DFT results

Calculations on NiAs2 (C2/c) with PBEsol+DMFT yield a largest screened d-shell local moment in the paramagnetic phase of 0.033 μB and a maximum short-time (τ = 0) d-shell moment of 0.955 μB.

With HSE06, we obtain for CaC2N2Se2 (C2/c) an average distance from Se to the nearest atom of 1.777 angstrom.